- w-Ga0.75Sc0.25N:Al with Al at 33.3% of cation sites, zero stress, one Ga20Al16Sc12N48 special quasirandom structure (SQS): DFT-HSE06 (remark: not checked against measurements) longitudinal sound speed along c at open circuit 8.10 km/s
- O-O dimer formed by self-trapped holes (peroxide, defect charge +2) in an amorphous oxide with cation ratio In:Ga:Zn = 4:2:3, on atoms within a few angstroms of one oxygen site at the valence band top, originally bonded to gallium at 1.83 Å and zinc at 1.89 and 1.92 Å: DFT-r2SCAN (remark: a learned potential made the glass; not checked against measurements, and a related check on crystals missed; one site in one model; the holes would rather be in the valence band) transition level below conduction band (+2/0) 1.22 eV, transition level above valence band (+2/0) -0.20 eV
- amorphous indium-zinc oxide (1:2 In:Zn), O atom (neighbours In at 2.06 Å (which has 3 O), In at 2.19 Å (6 O), In at 2.20 Å (6 O); 1.71 Å from the defect) at an O vacancy holding two H (charge 0; as two H on metals; the missing O was bonded to 4 In; nearest metals In at 2.3 Å, In at 2.6 Å, In at 2.6 Å, In at 2.8 Å and Zn at 3.0 Å): LAK ΔSCF on r²SCAN geometries (remark: not checked against measurements; a learned potential made the glass) core-level O 1s binding-energy shift (relative to its element's mean in the defect-free film) -0.49 eV
- O vacancy near the amorphous Al2O3/β-Ga2O3(-201) interface, 1.1 Å into the a-Al2O3 from interface 1: DFT-HSE06 (remark: one site in one model; a metastable level; a lower structure may be missing; this method missed its lab check) transition level above valence band of β-Ga2O3 (+2/+1) 3.82 eV
- adsorbed N(CH3)2 on β-phase Mo2N(001) with a mixed Mo–N termination: r²SCAN+rVV10//rev-vdW-DF2 (remark: the same calculation in rev-vdW-DF2 missed its lab check) formation energy (against CH4(g), NH3(g) and H2(g)) 0.91 eV
- gas-phase dissociative ionization e⁻ + AlMe(SiH3) → AlMe⁺ + SiH3 + 2 e⁻: r²SCAN-D4//ωB97X-D3(BJ) (remark: not checked against measurements) thermochemical threshold energy at 0 K 9.18 eV
- the reaction Si3H8* + Cl* → SiH3SiH2SiH2* + HCl* on Co/Si-terminated CoSi(100): rev-vdW-DF2 (remark: not checked against measurements; an adsorbate has partly split) reaction energy (each species adsorbed separately) 0.61 eV
- aqueous equilibrium HI ⇌ I⁻ + H⁺: ωB97M-V/C-PCM//B3LYP-D4 with no outer waters and a literature proton hydration energy (remark: the same calculation in ωB97M-V/SMD missed its lab check) pKa at 25 °C -11.7